Computed values

At the r2SCAN+rVV10 level, rock-salt hafnium(IV) carbide shows a B_0 of 250 GPa. In the lab, it shows a bulk modulus of 241 GPa (298 K).

At the r2SCAN, with independent particles level, L10 PdAu (No. 123) shows a k (film, λ = 193 nm) of 1.45 and a film refractive index at 193 nm of 1.40.

At the DFT (r2SCAN) level, Sc2ZrO5 (No. 62) shows an optical permittivity ε_opt of 5.25, a frequency of the softest optical mode at the Brillouin-zone center of -10 1/cm and a frequency of the highest optical mode at the Γ point (LO–TO splitting included) of 732 1/cm.

According to DFT (r2SCAN), AgCu2SbSe4 (No. 121) has a magnetic moment of 0.00 Bohr magnetons per atom.

At the hybrid DFT (HSE06) level, GdTb(PO4)2 (No. 119) (remark: 4f moments left out; the magnetic order is undecided) shows a magnetic moment of 0.58 Bohr magnetons per atom.

At the DFT (r2SCAN) level, CdGaAsS (Pca21) shows a density ρ of 5.02 g/cm3, a decomposition energy (negative if stable) of 20 meV atom⁻¹ and an atomisation energy per atom of 3.04 eV per atom.

According to r2SCAN+rVV10, the (131) surface of SrLa5Bi6 (C2/m) has a vacuum work function of 4.31 eV.

According to DFT (r2SCAN), ScZr5N6 (No. 12) has a G of 163 GPa and an E-modulus of 404 GPa.

At the DFT (r2SCAN) level, CaGe2 (calcium digermanide) (No. 164) shows a density ρ of 4.46 g/cm3, a decomposition energy (negative if stable) of 25 meV atom⁻¹, an atomisation energy per atom of 3.82 eV per atom and a density of states at the Fermi level of 0.11 per eV per atom.

At the Boltzmann equation in r2SCAN+rVV10 level, Cu2ZnGeTe2S2 (C2) shows a r2SCAN BTE coherent share of κ_lat at 300 K of 1.16 %, a κ_ph anisotropy ratio (max/min, 300 K, r2SCAN-BTE) of 1.12, a lattice contribution to the thermal conductivity along the least conducting axis at 300 K, calculated by solving the BTE with the r²SCAN functional of 6.43 W m-1 K-1, a mean phonon Γ/ω at 300 K (r2SCAN BTE) of 1.80 % and an average lattice thermal conductivity at 300 K (r2SCAN+rVV10) of 6.85 W m-1 K-1.

At the DFT (r2SCAN) level, a (010) slab of Sr2Ta2O7 (strontium pyrotantalate) (No. 63) shows a surface energy of 0.55 J/m^2.

According to DFT (r2SCAN), a (111) slab of Nb5GaSb2 (No. 140) has a vacuum work function of 4.07 eV.

According to DFT (r2SCAN), a (11-3) slab of Zr5O2N (No. 15) has a surface energy of 1.76 J/m^2.

According to DFT (r2SCAN), MoRu7 (P-6m2) has a G of 196 GPa and an E-modulus of 490 GPa.

At the DFT (r2SCAN) level, Zn3TeS2 (Imm2) shows a V/N of 22.3 Å^3/atom.

According to hybrid DFT (HSE06), CsCeCuS3 (No. 63) (temperature: 300) has a lattice part of the thermal conductivity parallel to c at 300 K (Boltzmann transport theory, HSE06 hybrid DFT) of 1.84 W m-1 K-1.

At the MS2 level, YTa3O9 (No. 11) shows a V/N of 12.3 Å^3/atom.

According to DFT (r2SCAN), rock-salt zinc monoxide (No. 225) has a magnetic moment of 0.00 Bohr magnetons per atom. Experiment gives ZnO (P63mc) a saturation moment per atom of 0.0045 μB (298 K, defect-induced, 480 nm sputtered oxygen-tuned film; thicker films diamagnetic, SQUID magnetometry).

At the DFT (r2SCAN) level, a (0001) slab of VFe3Si2 (No. 164) shows a surface energy of 1.82 J/m^2.

According to DFT (r2SCAN), Hf2CuSi2 (C2/m) has a ⟨ε_2^inter⟩ (λ = 800–2500 nm) of 25.7, a mean absorption cross section per unit volume of a small sphere in water at wavelengths from 700 to 1350 nm of 4.9 μm² per μm³ and a mean absorption cross section per unit volume of a small sphere in water at wavelengths from 400 to 700 nm of 13.1 μm² per μm³.

According to hybrid DFT (HSE06), α-ytterbium(II) hydride has a calculated energy gap of 1.83 eV.

At the r2SCAN+DMFT at 600 K with no U on the anions level, Zr2TiN2 (No. 12) shows a DMFT optical spectral weight below 0.5 eV relative to band theory of 102 %, a DMFT-calculated visible light transmission (VLT) through a 10 nm layer of 28.5 %, a fraction of incident solar energy absorbed by the flat metal surface in DMFT of 45 %, a DMFT absorption coefficient at 633 nm of 60.5 per μm, a 633 nm optical reflectivity within DMFT of 53 % and an E_g from paramagnetic DMFT optics of 0.0 eV.

At the PBEsol, from the optical spectrum level, Nb3Pd (No. 65) (wavelength: 555, thickness: 200) shows an intraband plasma frequency of 6.05 eV.

According to DFT (r2SCAN), a (100) slab of zinc-blende boron monophosphide (remark: may be polar) has a surface energy of 2.43 J/m^2.

According to DFT (r2SCAN), CaPd8 (No. 139) has a ΔH_f of -0.22 eV per atom.

At the r2SCAN, from the Fermi surface level, GaTa4Te4Se4 (No. 216) shows a mean plasma energy ħω_p of 0.55 eV.

At the DFT (r2SCAN) level, Ti3Ge2 (No. 127) shows a B_0 of 138 GPa.

According to DFT (r2SCAN), a (001) slab of Sr2RhO4 (distrontium rhodate) (No. 139) has a surface energy of 0.76 J/m^2.

According to r2SCAN+rVV10, Si2TeS (No. 6) has a magnetic moment of 0.00 Bohr magnetons per atom.

According to DFT (r2SCAN), Sc2VIr5B2 (P4/mbm) has a density ρ of 13.87 g/cm3, a decomposition energy (negative if stable) of 19 meV atom⁻¹, an atomisation energy per atom of 6.93 eV per atom and a density of states at the Fermi level of 0.24 per eV per atom.

At the Boltzmann equation in the hybrid HSE06 level, HgInAsSe (R3m) (temperature: 300) shows a direction-averaged lattice thermal conductivity κ_lat at 300 K from the HSE06 phonon BTE of 2.20 W m-1 K-1, a lattice contribution to the thermal conductivity at 300 K, minimized over direction (Boltzmann equation, HSE06 hybrid functional) of 1.67 W m-1 K-1, a ratio of κ_L along the most conductive direction to that along the least conductive at 300 K (Boltzmann transport, HSE06) of 1.48, a HSE06-BTE average phonon linewidth normalized by frequency at 300 K of 3.80 % and a wave-like tunneling fraction of κ_L at 300 K from the Boltzmann transport equation with HSE06 of 3.00 %.

At the DFT (r2SCAN) level, CuRhSnS4 (No. 91) shows a V/N of 18.7 Å^3/atom.